Calculated properties

We ran r²SCAN+U+rVV10 on MnIn2SnBr6 (space group #14) and found that its mean Mn Bader volume is 12.4 Å³, its mean In Bader volume is 29.7 Å³, its mean Sn Bader volume is 23.0 Å³ and its mean Br Bader volume is 35.9 Å³.
When CrFeCoNi (space group #6) is calculated with r²SCAN, the mean Cr Bader volume is 10.3 Å³, the mean Fe Bader volume is 11.6 Å³, the mean Co Bader volume is 11.9 Å³ and the mean Ni Bader volume is 12.1 Å³.
We ran r²SCAN+U on LiInMo3O8 (space group P3m1) and found that its mean Li Bader volume is 2.9 Å³, its mean In Bader volume is 11.7 Å³, its mean Mo Bader volume is 9.8 Å³ and its mean O Bader volume is 12.4 Å³.
When TcP4 (space group Pbca) is calculated with r²SCAN, the mean Tc Bader volume is 14.9 Å³ and the mean P Bader volume is 15.9 Å³.
We ran r²SCAN on CaGdPt2 (space group P4/mmm) and found that its mean Ca Bader volume is 13.1 Å³, its mean Gd Bader volume is 15.9 Å³ and its mean Pt Bader volume is 28.4 Å³.
We ran r²SCAN+rVV10 on C3H16N6O2S3 (space group C2/c) and found that its mean C Bader volume is 6.4 Å³, its mean H Bader volume is 2.8 Å³, its mean O Bader volume is 18.3 Å³, its mean N Bader volume is 15.4 Å³ and its mean S Bader volume is 29.7 Å³.
When Ta4Mn3Ru (space group Pmmm) is calculated with r²SCAN, the mean Ta Bader volume is 14.2 Å³, the mean Mn Bader volume is 13.7 Å³ and the mean Ru Bader volume is 18.2 Å³.
When TiRh4Zn2Sn (space group #123) is calculated with r²SCAN, the mean Ti Bader volume is 9.1 Å³, the mean Rh Bader volume is 17.3 Å³, the mean Zn Bader volume is 11.0 Å³ and the mean Sn Bader volume is 14.5 Å³.
We ran r²SCAN+rVV10 on seleninyl fluoride (space group #29) and found that its mean Se Bader volume is 13.2 Å³, its mean O Bader volume is 15.6 Å³ and its mean F Bader volume is 15.9 Å³.
When Mo3Ru (space group #223) is calculated with r²SCAN, the mean Mo Bader volume is 14.6 Å³ and the mean Ru Bader volume is 17.1 Å³.
When Ba2CuZn3Ga4 (space group P-4m2) is calculated with r²SCAN, the mean Ba Bader volume is 26.0 Å³, the mean Cu Bader volume is 18.3 Å³, the mean Zn Bader volume is 19.5 Å³ and the mean Ga Bader volume is 21.8 Å³.
We ran r²SCAN+rVV10 on SrY2Se4 (space group #62) and found that its mean Sr Bader volume is 19.6 Å³, its mean Y Bader volume is 15.2 Å³ and its mean Se Bader volume is 35.7 Å³.
When Rb2Zn3PtF12 (space group #166) is calculated with r²SCAN, the mean Rb Bader volume is 29.5 Å³, the mean Zn Bader volume is 8.6 Å³, the mean Pt Bader volume is 12.4 Å³ and the mean F Bader volume is 15.0 Å³.
We ran r²SCAN+rVV10 on Y2AtBr2 (space group #12) and found that its mean Y Bader volume is 23.8 Å³, its mean At Bader volume is 45.6 Å³ and its mean Br Bader volume is 34.5 Å³.
We ran r²SCAN on Sr2Pd4PtSn3 (space group #115) and found that its mean Sr Bader volume is 19.0 Å³, its mean Pd Bader volume is 22.7 Å³, its mean Pt Bader volume is 24.7 Å³ and its mean Sn Bader volume is 23.0 Å³.
When CuAu6In (space group #123) is calculated with r²SCAN, the mean Cu Bader volume is 11.7 Å³, the mean Au Bader volume is 18.6 Å³ and the mean In Bader volume is 15.2 Å³.
When Ca2CuAg3 (space group #69) is calculated with r²SCAN, the mean Ca Bader volume is 14.7 Å³, the mean Cu Bader volume is 22.0 Å³ and the mean Ag Bader volume is 27.7 Å³.
When CaMgRh2Ge2 (space group #99) is calculated with r²SCAN, the mean Ca Bader volume is 14.1 Å³, the mean Mg Bader volume is 8.1 Å³, the mean Rh Bader volume is 19.2 Å³ and the mean Ge Bader volume is 26.1 Å³.
We ran r²SCAN on Nb2V3W (space group #166) and found that its mean Nb Bader volume is 16.4 Å³, its mean V Bader volume is 13.0 Å³ and its mean W Bader volume is 22.3 Å³.
We ran r²SCAN on Ti2PdPtCu2Al2 (space group #115) and found that its mean Ti Bader volume is 9.7 Å³, its mean Pd Bader volume is 22.8 Å³, its mean Pt Bader volume is 26.0 Å³, its mean Cu Bader volume is 15.1 Å³ and its mean Al Bader volume is 7.8 Å³.
When Fr2PaAt6 (space group Fm-3m) is calculated with r²SCAN+rVV10, the mean Fr Bader volume is 47.4 Å³, the mean Pa Bader volume is 23.3 Å³ and the mean At Bader volume is 55.9 Å³.
When MnCo10B3 (space group #225) is calculated with r²SCAN, the mean Mn Bader volume is 10.6 Å³, the mean Co Bader volume is 10.6 Å³ and the mean B Bader volume is 7.5 Å³.
We ran r²SCAN on V4W5Mo4 (space group C2/m) and found that its mean V Bader volume is 11.3 Å³, its mean W Bader volume is 17.2 Å³ and its mean Mo Bader volume is 16.0 Å³.
We ran r²SCAN on SrPd2Si2 (space group #139) and found that its mean Sr Bader volume is 17.2 Å³, its mean Pd Bader volume is 20.3 Å³ and its mean Si Bader volume is 17.4 Å³.